Computed values

SCAN run on orthorhombic ordered Zr0.5Ti0.5C (space group Pmmn, #59) finished: density of states N(E) averaged over approximately E_F ± 0.2 eV = 0.137 states/eV per atom